Simulation summary

compound & case & functional & remark & base-10 logarithm of the ZPE-inclusive rate prefactor in s⁻¹ at 900 °C \\
\hline
hydrogenated amorphous silicon carbonitride (SiCN:H) with 39% H (modelled as Si36N22C28H54) & reaction Si-H + HCl → Si-Cl + H2 of one molecule with one Si-H bond, at one 1.5 Å bond picked for a low transition state, with the attacked Si bonded to 1 H, 2 N and 1 C, and the leaving H to 1 Si & transition-state theory on r2SCAN+rVV10 & not checked against measurements; the glass is a bond-switching model; no tunnelling or back reaction & 13.9 \\